{"formula": "SnF₄ surface with (001) orientation", "case": "reaction Sn(NMe3)* + NMe3(g) → Sn(NMe3)2* at a top Sn atom (originally bonded to 6 F), 1.65 nm² surface cell", "xc": "r2SCAN+rVV10", "remark": "not checked against measurements; a state may be metastable", "reaction energy of the ligand's uptake [eV]": 0.58}